[GGA-PBEsol] rutile titanium(IV) oxide, (1 0 0) slab, 9.2 Å slab: electron affinity χ = 5.31 eV [measured: TiO2 (rutile, P42/mnm): electron affinity 3.9 eV (approximate)]
[LDA] Mg4Se3Te [Cm, no. 8], (0 1 0) slab, 8.6 Å slab: electron affinity χ = 3.63 eV
[rev-vdW-DF2] r-boron nitride [R3m, no. 160], 2D sheet, 2-layer (remark: doubtful): electron affinity χ = 1.71 eV [measured: BN (cubic, F-43m): electron affinity -0.3 eV]
[PBEsol+D3(BJ)] AlBN2 [P3m1], (11-20) surface, 8.6 Å film: electron affinity χ = 2.40 eV